Computed values

[r²SCAN] CrY2N [#166]: net spin moment = 0.75 Bohr magnetons per atom
[r²SCAN] Nb4Ti2CN5 [#156]: net spin moment = 0.13 Bohr magnetons per atom
[LAK] SnMo2S6 [#164], on the lattice of Hf2SnS6: net spin moment = 0.44 Bohr magnetons per atom
[r²SCAN] CoMn [#221], +2.4% biaxial strain in the (110) plane: net spin moment = 2.03 Bohr magnetons per atom
[PBEsol] OsCsF6 [#166], +1.2% shear strain between [1-100] and [11-20]: net spin moment = 0.38 Bohr magnetons per atom
[PBEsol] γ′-AlNi3, +1.2% biaxial strain in the (110) plane: net spin moment = 0.18 Bohr magnetons per atom; vs measured: unstrained AlNi3 (L12, Pm-3m): saturation moment per atom = 0.0575 μB
[WC] NiWF6 [R-3]: net spin moment = 0.00 Bohr magnetons per atom
[PBEsol+SOC] NiLi [#166], on the lattice of MgNi: net spin moment = 0.06 Bohr magnetons per atom
[HSE06] ZnMnIn2F6 [#225], -1% biaxial strain in the (110) plane: net spin moment = 0.50 Bohr magnetons per atom
[r²SCAN] Pt7Ni [Fm-3m], -1% biaxial strain in the (001) plane (remark: doubtful): net spin moment = 0.41 Bohr magnetons per atom
[LDA+U] Mn2La2O3Te2 [#139]: net spin moment = 0.00 Bohr magnetons per atom
[WC] VSe [P63/mmc], +2% uniaxial strain along [0001], other dimensions held (remark: not the ground state): net spin moment = 1.34 Bohr magnetons per atom